Computed values

## an O vacancy near the interface of amorphous Al2O3 on amorphous InGa3Zn2O8, 0.7 Å into the amorphous Al2O3 from interface 1, at a site bonded to 3 Al
HSE results
remark: one site in one model
net spin polarization N↑ − N↓ in charge state +2: 0.00 Bohr magnetons
closest Al–Al distance across the vacancy at charge +2: 3.04 Å